rhombohedral ScInO$_{3}$ (R-3) by HSE06 with spin-orbit coupling where it matters, over all directions => average electron effective mass 0.46 m₀
cubic ZnTi$_{15}$N$_{16}$ (Im-3m), zinc dissolved at low concentration by r2SCAN => solution energy E$_{sol}$ of the solute 1.08 eV, dissolution energy per dopant atom at saturation 1.08 eV, impurity relaxation volume Ω$_{rel}$ 0.8 Å3, dopant–vacancy binding energy -0.11 eV
CaB2C2 (I4/mcm) by the study of doping limits (r2SCAN, against HSE06's band edges) => n-type doping limit below the conduction band minimum -1.94 eV, p-type Fermi level limit above E$_{v}$ -0.24 eV
tetragonal zinc(II) sulfate (I-4) by HSE06 => calculated E$_{g}$^dir 7.09 eV, density ρ 2.82 g/cm^3, formation energy with respect to competing phases -66 meV per atom [experimental value: ZnSO4 (Pnma): density = 3.8 g/cm³]